Simulation summary

Ni$_{10}$Ir$_{5}$OsTe$_{32}$ (C2), (001) facet / the study of adsorption in HSE06+D4 (starting from r2SCAN's structures) / E$_{ads}$(H) from HSE06+D4: -0.51 eV / E$_{ads}$(S) from HSE06+D4: 0.11 eV / hydrogen adsorption energy minus sulfur adsorption energy using HSE06 with the D4 dispersion correction: -0.62 eV
Zr$_{3}$Sn (Cmcm), (010) facet / the study of adsorption in HSE06+D4 (starting from r2SCAN's structures) / E$_{ads}$(H) from HSE06+D4: -0.34 eV